First-principles data

- clean Cu(111), surface Cu atom (bonded to 9 Cu, and to Ru of the adsorbate; level with the adsorbate-free surface's top heavy atom) beside intact adsorbed RuCpEt(CO)2, at a coverage of 1.14/nm²: r2SCAN ΔSCF on r2SCAN+rVV10 geometries (remark: its lab check passed, but had no case like this) Cu 2p3/2 binding energy (referenced to the Fermi level, calibrated to one measured line) 932.65 eV, copper 2p3/2 core-electron binding energy shift (ΔCEBE) from the same level in the substrate -0.15 eV, Cu 2p3/2 initial-state shift vs. the substrate line -0.30 eV, screening component of the substrate-referenced copper 2p3/2 binding-energy shift 0.15 eV